Simulation summary

Task: estimate the r2SCAN meta-GGA result for Ti₆BTe₂ (P-62m, no. 189).
Answer: magnetisation 0.090 T and spin polarisation at Fermi level 58 %

Q: What does r2SCAN meta-GGA give for Ti₃NiIr₂InAl₂ (Amm2, no. 38)?
A: The nearest neighbours (Ni–Al) is 2.40 Å, the nearest neighbours (Ni–In) is 2.57 Å, the nearest neighbours (Ti–Ni) is 2.59 Å and the nearest neighbours (Ti–Ir) is 2.60 Å.

Q: What does r2SCAN meta-GGA give for CaAsF5 (P21/c)?
A: The calculated band gap is 5.54 eV.

Task: estimate the r²SCAN+U+rVV10 result for YMnCl₆ (C2, no. 5).
Answer: mean Bader charge (Y) 2.18 e, mean Bader charge (Mn) 1.61 e and mean Bader charge (Cl) -0.63 e

Q: What does HSE06 hybrid DFT give for Mg₂TaMoO₆ (P2₁/m, no. 11)?
A: The calculated band gap is 2.51 eV.

Q: What does r2SCAN meta-GGA give for Hf2ZrPd9 (P4/mmm)?
A: The plasma frequency is 2.31 eV, the rms Fermi velocity is 3.99 ×10⁵ m/s, the resistivity times mean free path is 48.9 ×10⁻¹⁶ Ω m², the lowest plasma frequency is 1.77 eV, the highest plasma frequency is 2.54 eV and the resistivity times mean free path along best axis is 44.8 ×10⁻¹⁶ Ω m².

Q: What does r2SCAN meta-GGA give for Sc5MgIn3 (P63/mcm)?
A: The quadrupole coupling size (In) is 118 MHz and the highest NQR line (In) is 19.3 MHz.

Task: estimate the r2SCAN meta-GGA result for TaNbMoRh (P4mm).
Answer: electrons per atom (filled shells, Ta 5d) 3.8, band centre from the Fermi level (filled shells, Ta 5d) -2.99 eV, electrons per atom (filled shells, Nb 4d) 4.1, band centre from the Fermi level (filled shells, Nb 4d) -2.81 eV, electrons per atom (filled shells, Mo 4d) 5.3 and band centre from the Fermi level (filled shells, Mo 4d) -2.51 eV

Task: estimate the r2SCAN meta-GGA result for Ba₂Sr₃GaAl₅ (P-6m2, no. 187).
Answer: plasma frequency 2.27 eV, rms Fermi velocity 3.01 ×10⁵ m/s, resistivity times mean free path 32.9 ×10⁻¹⁶ Ω m², lowest plasma frequency 2.21 eV, highest plasma frequency 2.29 eV and resistivity times mean free path along best axis 32.8 ×10⁻¹⁶ Ω m²

Task: estimate the r2SCAN meta-GGA result for Zr₃Al (Pm-3n, no. 223).
Answer: permittivity at 633 nm (ε1) -8.2 and permittivity at 633 nm (ε2) 25

Task: estimate the r²SCAN+U result for cubic CsMnF₃.
Answer: mean spins with what they induce (Mn) 5 μB

Q: What does r²SCAN+rVV10 give for FrRb₄Br₅ (Immm, no. 71)?
A: The volume is 42.2 Å³ per atom.

Q: What does r²SCAN shifted to the HSE06 gap give for Am3CmZr4O14 (R-3m)?
A: The refractive index at 589 nm (across c) is 2.12 and the refractive index at 589 nm (along c) is 2.07.

Task: estimate the r2SCAN meta-GGA result for the 193Ir Mössbauer spectrum of YScIr₄ (F-43m, no. 216).
Answer: isomer shift against Ir metal (Ir) 1.08 mm/s

Task: estimate the r2SCAN meta-GGA result for Ti₃Cu₄In (P4/mmm, no. 123).
Answer: reflectance (450 nm) 40 %, reflectance (550 nm) 47 %, reflectance (633 nm) 51 % and reflectance (650 nm) 52 %

Task: estimate the r²SCAN+rVV10 result for BaBiBr (P2₁/m, no. 11).
Answer: volume 35.2 Å³ per atom

Task: estimate the r2SCAN meta-GGA result for Y₃ZnAl₂ (P4/mmm, no. 123).
Answer: interband ε2 (0.5 eV) 16, interband ε2 (0.75 eV) 13, interband ε2 (1 eV) 12, interband ε2 (1.25 eV) 25, interband ε2 (1.5 eV) 36 and interband ε2 (2 eV) 28

Q: What does r²SCAN+U give for Cu₂UO₂(PO₄)₂ (C2/m, no. 12)?
A: The net magnetic moment is 0.00 μB per atom.

Task: estimate the r2SCAN meta-GGA result for Pd₅AgBi₂ (I4/mmm, no. 139).
Answer: reflectance (450 nm) 58 %, reflectance (550 nm) 61 %, reflectance (633 nm) 62 % and reflectance (650 nm) 62 %

Q: What does r2SCAN meta-GGA give for Cu₅Zn (Amm2, no. 38)?
A: The mean Bader charge (Cu) is -0.04 e and the mean Bader charge (Zn) is 0.19 e.

Q: What does r2SCAN meta-GGA give for Ca4ZrN4 (P-1)?
A: The elastic constant (C24) is -5.1 GPa, the elastic constant (C25) is -1.5 GPa, the elastic constant (C26) is 1.6 GPa, the elastic constant (C34) is -6.8 GPa, the elastic constant (C35) is 5.6 GPa and the elastic constant (C36) is 11.4 GPa.

Task: estimate the r²SCAN+U shifted to the HSE06 gap result for Cr₂P₃TeO₁₂ (Cc, no. 9).
Answer: calculated onset above band gap 0.37 eV, onset of direct absorption at 10 per μm 3.31 eV, direct absorption at 589 nm 0.00 per μm and efficiency of an ideal solar cell 0.5 μm thick by direct absorption 5.0 %

Q: What does r²SCAN+rVV10 give for Mg2Ga2Te5 (P-3m1)?
A: The elastic constant (C11) is 72.5 GPa, the elastic constant (C12) is 28.5 GPa, the elastic constant (C13) is 13.2 GPa, the elastic constant (C33) is 48.2 GPa, the elastic constant (C44) is 13.4 GPa and the elastic constant (C14) is 1.3 GPa.

Q: What does r2SCAN meta-GGA give for BaAg₂As₂ (I4/mmm, no. 139)?
A: The mean Bader charge (Ba) is 1.35 e, the mean Bader charge (Ag) is 0.00 e and the mean Bader charge (As) is -0.68 e.